Computed values

PBEsol gives half-Heusler GeHfPt(110) [F-43m, #216] (6.5 Å film) an electron work function of 4.37 eV. PBE+D3 gives a (111) slab of Al (about 12 Å thick, with Sb for the outermost Al) an electron work function of 4.08 eV. r2SCAN predicts that IrZr2(101) [I4/mcm, #140] (4.3 Å film) has an electron work function of 3.64 eV. PBE predicts that a (100) slab of NaSbZn (about 9 Å thick, with Hg for the outermost Zn) has an electron work function of 3.39 eV. PBE predicts that the (111) surface of L12 La3In [Pm-3m] (8.8 Å film) has an electron work function of 3.06 eV. PBE gives the (010) surface of PtNiGeSi [P21/m] (3.6 Å film) an electron work function of 4.49 eV. PBEsol predicts that a (001) slab of BiLu (about 12 Å thick, with Sb for the outermost Bi) has an electron work function of 4.17 eV. PW91 predicts that B2CLuNi2(100) [I4/mmm, #139] (3.4 Å film) has an electron work function of 4.59 eV.